compound  symmetry  case  functional  average Mössbauer isomer shift (IS) referenced to iridium metal [mm/s]
tetragonal Y2MgIr3Ga4  P-4m2  iridium-193 Mössbauer spectra  r²SCAN  0.86